Calculated properties

| Formula | System | Functional | Remark | E_seg vs. substitutional solute in bulk RuAl (E_seg < 0: segregation favored) [eV] |
|---|---|---|---|---|
| Mo_Ru at the Σ5 (310)[001] STGB of CsCl-type RuAl | substituting for Ru 2.5 Å from the boundary plane, one solute atom per 0.84 nm² | r²SCAN | not checked against measurements | 0.48 |
| S-for-Ru substitution at the CSL interface of RuAl(110) and TiN(111) (N-terminated) | substituting on the most open Ru site, one solute atom per 1.64 nm², matched at 13:21 surface cells, rotated by 11.3°, TiN strained by 1.7% and -1.2% | r²SCAN | not checked against measurements; an idealized interface, with no sites tried inside the TiN | -0.09 |